Simulation summary

DFT (r2SCAN) predicts that Co₃PtSi₄ (space group #146) has a V/N of 11.5 A^3/atom.
DD-r²SCANH gives AlO₃Y perovskite (at 6 GPa) a calculated minimum direct band gap of 8.699 eV.
DFT (r2SCAN) gives ordered Sc₀.₇₅In₀.₂₅N (space group #221) (at 5 GPa) a V/N of 11.5 A^3/atom.
DFT-PBEsol predicts that In₅N₃Sb₂ (space group #166) has a mean density of states in a window of roughly ±0.2 eV centred on E_F of 0.307 states/eV per atom.
MS2 predicts that CuIn2SnBi (space group P3m1) (on the lattice of AuIn2SnBi) has a mean density of states in a window of roughly ±0.2 eV centred on E_F of 0.504 states/eV per atom.
DFT (r2SCAN) gives Al4PAs3 (space group P-4m2) a V/N of 22.2 A^3/atom.
DFT (LDA) gives MoSe₄Ti (space group #187) a V/N of 19.8 A^3/atom.
vdW-DF-C09 gives F₆K₃Zn (space group #2) a V/N of 16.2 A^3/atom.